[r2SCAN+rVV10] clean (111) surface of copper, HfI4 adsorbed on a full inhibitor layer of 3-hexyne (bound by hexyne → C6H9* + ½ H2; 2.7 per nm²), 1.48 nm² cell (remark: the inhibitors move aside, over an unknown barrier): shortest distance from the molecule's I to the surface's Cu = 2.63 Å, d_min(Hf_molecule–C_inhibitor) = 2.27 Å, Δz of the precursor's Hf from the undisturbed layer's top heavy atom, positive above it = 0.5 Å, Bader charge of the adsorbate = -0.04 e